Computed values

r²SCAN with HSE06's shift gives melt-quenched amorphous hafnium barium aluminum oxynitride (Hf0.6Ba0.35Al0.05O1.285N0.227) (remark: a learned potential made the glass) a theoretical Tauc gap of 4.14 eV and a refractive index at 633 nm of 2.014.